Simulation summary

triclinic PtTeSe4 in P-1, No. 2 was studied in r2SCAN+D3(BJ), where its ΔE_f equals -0.2 eV per atom.
orthorhombic Ta2TiNb3Mo10 in Amm2, No. 38 was studied in r2SCAN+SOC (remark: doubtful: it includes the strain energy of another functional's geometry), where its ΔE_f equals -0.1 eV per atom.
trigonal SiBiTe3 in P-31m, No. 162 was studied in MACE-MPA-0+D3(BJ) (machine-learned potential), where its ΔE_f equals -0.2 eV per atom.
tetragonal ordered WRu3Si1.5Ge0.5 in I4mm, No. 107 was studied in DFT-PBEsol, where its ΔE_f equals -0.4 eV per atom.
Sc4Zn3Al in R-3m was studied in DFT-HSE06 (remark: doubtful: it includes the strain energy of another functional's geometry), where its ΔE_f equals -0.4 eV per atom.
An ultrathin sheet of monoclinic VPt4S3Se7 in Cm, No. 8 (number of layers: 1) was studied in rVV10, where its ΔE_f equals -0.3 eV per atom.
Within DFT-r2SCAN, RuCu8 in I4/mmm is found to have a ΔE_f of 0.1 eV per atom.
Within DFT-r2SCAN, an ultrathin sheet of rhombohedral TaBSe in R-3m, No. 166 (number of layers: 1) (remark: doubtful: it includes the strain energy of another functional's geometry) is found to have a ΔE_f of -0.9 eV per atom.
monoclinic ordered In0.2Al0.2Ga0.6P0.6As0.4 in Cm, No. 8 was studied in DFT-PBEsol, where its ΔE_f equals -0.3 eV per atom.
tetragonal Zr4AuAg in P4/mmm, No. 123 was studied in SG4 (remark: doubtful: it includes the strain energy of another functional's geometry), where its ΔE_f equals -0.3 eV per atom.
Within WC, tetragonal BaPtAuAsSb in P4/nmm, No. 129 (remark: doubtful: it includes the strain energy of another functional's geometry) is found to have a ΔE_f of -0.7 eV per atom.
monoclinic ordered Cs0.5Rb0.5Ag3TeS in Cm, No. 8 was studied in DFT-HSE06, where its ΔE_f equals -0.5 eV per atom.
Within PET-OMat-S (machine-learned potential), monoclinic Ti3MoC4 in C2/m, No. 12 is found to have a ΔE_f of -0.7 eV per atom.
monoclinic Y6SbTe3S2 in C2/m, No. 12 was studied in PET-MAD-S 1.6 (machine-learned potential), where its ΔE_f equals -1.8 eV per atom.
Within DFT-PBEsol, tetragonal Y5PtZn4 in P4/mmm, No. 123 is found to have a ΔE_f of -0.5 eV per atom.
rhombohedral ordered Mg0.25Hg0.5Zn0.25Te in R3m, No. 160 was studied in DFT-r2SCAN, where its ΔE_f equals -0.5 eV per atom.
tetragonal ordered LaRu2Al0.5In1.5B in I4mm, No. 107 was studied in OFR2, where its ΔE_f equals -0.5 eV per atom.
monoclinic Mg2B in C2/m, No. 12 was studied in optB86b-vdW (remark: doubtful: it includes the strain energy of another functional's geometry), where its ΔE_f equals -0.1 eV per atom.
Fe5Si in Cmmm was studied in DFT-HSE06 (remark: doubtful: it includes the strain energy of another functional's geometry), where its ΔE_f equals 0.0 eV per atom.
monoclinic BaPb3O4 in Pm, No. 6 was studied in r2SCAN+D3(BJ), where its ΔE_f equals -1.7 eV per atom.
Within PET-OMat-S (machine-learned potential), rhombohedral VTa3NbC5 in R3m, No. 160 is found to have a ΔE_f of -0.6 eV per atom.
Within MACE-MPA-0+D3(BJ) (machine-learned potential), monoclinic NbOBrI2 in C2, No. 5 is found to have a ΔE_f of -1.4 eV per atom.
monoclinic NaPSe3 in C2/m, No. 12 was studied in DFT-PBEsol, where its ΔE_f equals -0.4 eV per atom.
Within BEEF-vdW, tetragonal Zr2TaSi2 in P4/mbm, No. 127 is found to have a ΔE_f of -0.8 eV per atom.